Simulation summary

wurtzite AlN, C<sub>N</sub>-Li<sub>Al</sub> associate, charge -2, spin 1/2, about C3v symmetry, nucleus: Al with 4 N at 1.87 to 1.90 Å, 4.25 Å from the atom with the most spin, mean of 6 alike by DD-PBE0 on HSE06 geometries (remark: the isotropic part lacks core polarization) -> ²⁷Al isotropic hyperfine coupling constant 1.15 MHz, axial part b of the aluminum-27 hyperfine interaction (A∥ = A<sub>iso</sub> + 2b) 0.39 MHz
α-Al<sub>2</sub>O<sub>3</sub> (R-3c), C<sub>Al</sub>-Mg<sub>Al</sub> associate, charge -1, spin 1/2, about C1 symmetry, nucleus: Al with 6 O at 1.82 to 2.12 Å, 3.18 Å from the atom with the most spin by r²SCAN on HSE06 geometries (remark: the isotropic part lacks core polarization) -> ²⁷Al isotropic hyperfine coupling constant 23.0 MHz, axial part b of the aluminum-27 hyperfine interaction (A∥ = A<sub>iso</sub> + 2b) 1.95 MHz